{"formula": "pristine Cu(111)", "case": "surface Cu atom (bonded to 9 Cu, and to C and Co of the adsorbate; 0.1 Å above the adsorbate-free surface's top heavy atom; one of 5 alike) beside intact adsorbed dicobalt hexacarbonyl tert-butylacetylene, at a coverage of 0.67/nm²", "xc": "PBEsol ΔSCF on r2SCAN+rVV10 geometries", "remark": "its lab check passed, but had no case like this; partly dissociated, with a bond stretched by over 18%", "core-level Cu 2p3/2 binding energy (from the Fermi level, calibrated to one measured line) [eV]": 932.94, "core-level Cu 2p3/2 binding-energy shift (relative to the substrate's own line) [eV]": 0.13}